Computed values

r2SCAN+rVV10 shifted to the HSE06 gap predicts that K3BP2 (space group C2/c) has a calculated excess of the optical onset over the energy gap of 0.43 eV, a direct optical absorption onset E_onset at 10 μm⁻¹ of 2.96 eV, a 589 nm absorption coefficient due to k-conserving transitions of 0.00 per μm and an ideal solar cell efficiency η (thickness L = 0.5 μm, direct absorption) of 5.8 %.

r2SCAN+rVV10 shifted to the HSE06 gap gives RbBaPaSe₄ (space group I4mm) a calculated excess of the optical onset over the energy gap of 0.66 eV, a direct optical absorption onset E_onset at 10 μm⁻¹ of 2.50 eV, a 589 nm absorption coefficient due to k-conserving transitions of 0.23 per μm and an ideal solar cell efficiency η (thickness L = 0.5 μm, direct absorption) of 12.3 %.

r2SCAN shifted to the HSE06 gap gives LiScSe₂ (space group R3̄m) a calculated excess of the optical onset over the energy gap of 1.00 eV, a direct optical absorption onset E_onset at 10 μm⁻¹ of 3.12 eV, a 589 nm absorption coefficient due to k-conserving transitions of 0.00 per μm and an ideal solar cell efficiency η (thickness L = 0.5 μm, direct absorption) of 2.8 %.

r2SCAN+rVV10 shifted to the HSE06 gap gives K₆PuBr₈ (space group R3̄) a calculated excess of the optical onset over the energy gap of 0.62 eV, a direct optical absorption onset E_onset at 10 μm⁻¹ of 2.32 eV, a 589 nm absorption coefficient due to k-conserving transitions of 0.60 per μm and an ideal solar cell efficiency η (thickness L = 0.5 μm, direct absorption) of 17.6 %.

r2SCAN+rVV10 shifted to the HSE06 gap predicts that K₃Au₃As₂ (space group R3̄m) has a calculated excess of the optical onset over the energy gap of 0.01 eV, a direct optical absorption onset E_onset at 10 μm⁻¹ of 1.97 eV, a 589 nm absorption coefficient due to k-conserving transitions of 15 per μm and an ideal solar cell efficiency η (thickness L = 0.5 μm, direct absorption) of 32.6 %.

r2SCAN+rVV10 shifted to the HSE06 gap gives Na₂AgSbCl₈ (space group P2/m) a calculated excess of the optical onset over the energy gap of 0.39 eV, a direct optical absorption onset E_onset at 10 μm⁻¹ of 1.34 eV, a 589 nm absorption coefficient due to k-conserving transitions of 3.0 per μm and an ideal solar cell efficiency η (thickness L = 0.5 μm, direct absorption) of 15.8 %.

r2SCAN+U shifted to the HSE06 gap gives K3WF8 (space group Cmc21) a calculated excess of the optical onset over the energy gap of 1.61 eV, a direct optical absorption onset E_onset at 10 μm⁻¹ of 6.22 eV, a 589 nm absorption coefficient due to k-conserving transitions of 0.32 per μm and an ideal solar cell efficiency η (thickness L = 0.5 μm, direct absorption) of 0.7 %.

r2SCAN+U+rVV10 shifted to the HSE06 gap gives SrMnCl6 (space group C2/c) a calculated excess of the optical onset over the energy gap of 0.09 eV, a direct optical absorption onset E_onset at 10 μm⁻¹ of 2.25 eV, a 589 nm absorption coefficient due to k-conserving transitions of 4.7 per μm and an ideal solar cell efficiency η (thickness L = 0.5 μm, direct absorption) of 22.1 %.

r2SCAN+U+rVV10 shifted to the HSE06 gap predicts that FePdBr₆ (space group C2/m) has a calculated excess of the optical onset over the energy gap of 0.17 eV, a direct optical absorption onset E_onset at 10 μm⁻¹ of 1.61 eV and an ideal solar cell efficiency η (thickness L = 0.5 μm, direct absorption) of 26.9 %.

r2SCAN+rVV10 shifted to the HSE06 gap predicts that TlCu₂AsBr₆ (space group R3̄) has a calculated excess of the optical onset over the energy gap of 0.02 eV, a direct optical absorption onset E_onset at 10 μm⁻¹ of 2.69 eV, a 589 nm absorption coefficient due to k-conserving transitions of 0.00 per μm and an ideal solar cell efficiency η (thickness L = 0.5 μm, direct absorption) of 11.0 %.

r2SCAN+U+rVV10 shifted to the HSE06 gap gives NaCa₂MnCl₈ (space group P2/m) a calculated excess of the optical onset over the energy gap of 0.14 eV, a direct optical absorption onset E_onset at 10 μm⁻¹ of 4.59 eV, a 589 nm absorption coefficient due to k-conserving transitions of 0.00 per μm and an ideal solar cell efficiency η (thickness L = 0.5 μm, direct absorption) of 15.8 %.

r2SCAN+rVV10 shifted to the HSE06 gap gives Na3TmBi2Se6 (space group C2/m) (remark: 4f levels left out) a calculated excess of the optical onset over the energy gap of 0.54 eV, a direct optical absorption onset E_onset at 10 μm⁻¹ of 2.95 eV, a 589 nm absorption coefficient due to k-conserving transitions of 0.00 per μm and an ideal solar cell efficiency η (thickness L = 0.5 μm, direct absorption) of 5.7 %.